Calculated properties

Task: estimate the B3LYP-D4/C-PCM result for the second intermediate in the aqueous cleavage of the P-F bond of [PH(O)2-F]⁻ by acid hydrolysis with H3O⁺ (3 further explicit waters, etchant at 1 mol/L, associative path; at this point: adduct).
Answer: length of the P–F bond to the leaving group 1.753 Å

Task: estimate the ωB97X-D3(BJ) result for gaseous PF3 (name: phosphorus trifluoride).
Answer: P–F distance (center to ligand) 1.576 Å and angle between two P–F bonds 98 °

Q: What does B3LYP-D4/C-PCM give for the transition state in the aqueous cleavage of the P-F bond of [PH(O)2-F]⁻ by OH⁻ (3 further explicit waters, etchant at 1 mol/L, direct path with no adduct; at this point: P-O forms and P-F breaks) (remark: continuum solvation is poor at so high a charge)?
A: The length of the P–F bond to the leaving group is 1.765 Å, the imaginary-mode frequency νi (magnitude) is 190 1/cm, the incipient P–O bond length is 2.099 Å and the angle between the forming bond and the leaving-group bond is 165 °.

Task: estimate the ωB97X-D3(BJ) result for gaseous PFCl2⁺ (doublet, cation of: dichlorofluorophosphine).
Answer: P-F internuclear distance 1.526 Å, P–Cl distance (center to ligand) 1.931 Å, angle between two P–Cl bonds 114 ° and angle between the P–Cl and P–F bonds 109 °

Task: estimate the ωB97X-D3(BJ) result for gaseous PFCl2 (name: dichlorofluorophosphine).
Answer: P-F internuclear distance 1.583 Å, P–Cl distance (center to ligand) 2.038 Å, angle between two P–Cl bonds 100 ° and angle between the P–Cl and P–F bonds 99 °

Q: What does ωB97X-D3(BJ) give for gaseous PFBr2⁺ (doublet, cation of: dibromofluorophosphine)?
A: The P-F internuclear distance is 1.534 Å, the P–Br distance (center to ligand) is 2.099 Å, the angle between two P–Br bonds is 115 °, the smallest angle subtended at phosphorus by its bromine and fluorine neighbours is 108 ° and the maximum Br-P-F angle is 109 °.